Calculated properties

r2SCAN gives Sr$_{2}$EuCu$_{2}$GaO$_{7}$ (Ima2) an average phonon frequency ⟨ω⟩ of 288 cm^-1, a Debye temperature from the mean phonon frequency of 553 K, a largest phonon band gap of 15 cm^-1, a zero-point energy of 53.6 meV/atom and a heat capacity per unit mass at constant volume and 298 K of 0.423 J/g·K.
r2SCAN+rVV10 gives ottemannite tin sesquisulfide (Pnma) an average phonon frequency of the Sn atoms of 112 cm^-1 and an average phonon frequency of the S atoms of 235 cm^-1.
r2SCAN gives PtSiSb (P21/c) an average phonon frequency ⟨ω⟩ of 200 cm^-1, a Debye temperature from the mean phonon frequency of 383 K, a largest phonon band gap of 59 cm^-1, a zero-point energy of 37.1 meV/atom and a heat capacity per unit mass at constant volume and 298 K of 0.198 J/g·K.
r2SCAN+rVV10 gives half-Heusler GdPdBi an average phonon frequency of the Gd atoms of 109 cm^-1, an average phonon frequency of the Pd atoms of 113 cm^-1 and an average phonon frequency of the Bi atoms of 94 cm^-1.